Computed values

[r2SCAN] Ni-doped Σ13 (431)[-111] symmetric tilt grain boundary of bcc Mo, taking the place of molybdenum atoms, 0.99 solute atoms per square nanometre: shortest Ni-Mo contact = 2.43 Å, Ni solute Bader net charge = -0.70 e, increase in normal expansion over the pure, solute-free grain boundary = -0.06 Å